## GaAlPAs (space group #160), -1% uniaxial strain along [0001]
LDA results
volume: 20.9 A^3/atom

## YZrTi2P2 (space group I4mm), on the lattice of ScZrTi2P2
r2SCAN results
density of states within about 0.2 eV of the Fermi energy: 0.697 states/eV per atom